Calculated properties

At the AM05 level, YInAlN3 (P3m1, #156) shows a hole eff. mass (directional harmonic avg.) of 0.681 m₀.
According to MACE-MPA-0 (machine-learned potential), Rh2Sb (Fm-3m, #225) has a formation energy per atom of -0.34 eV/atom.
At the PBE level, TiGeO4 (Cmmm) (on the lattice of SnGeO4) shows a Hill shear modulus of 90.12 GPa and an E_Hill of 218.0 GPa.
According to PBE+D3(BJ), W4Se7Te (Cm, #8) has an atomic volume of 20.4 Å^3/atom.